Computed values

1. monoclinic (P21/c) HfO2 with Y on 6.25% of the cation sites and W on 3.12% of the cation sites, stress-free, one quasi-random Hf29Y2WO64 cell: r2SCAN+rVV10 monoclinic angle β 99.2 degrees, V per cation 34.50 Å3